First-principles data

Calculations on tetragonal Mn3Ag2 (I4/mmm) with HSE06 yield a calculated electronic band gap of 0.0 eV.